Computed values

HSE06 predicts that MnTaO4 in P-1 has a magnetic moment of 0.00 μB per atom.
r2SCAN predicts that LaMg4Ir in P-62m has a volume of 22.9 Å³ per atom.